r2SCAN meta-GGA predicts that Na$_{3}$AgZr$_{2}$Se$_{6}$ [C2/m] has a Bader volume averaged over Na sites of 9.5 Å³, a Bader volume averaged over Ag sites of 20.0 Å³, a Bader volume averaged over Zr sites of 13.6 Å³ and a Bader volume averaged over Se sites of 34.7 Å³.
r2SCAN meta-GGA predicts that Hf$_{2}$N (dihafnium nitride) [Pnnm] has a Bader volume averaged over Hf sites of 17.1 Å³ and a Bader volume averaged over N sites of 11.7 Å³.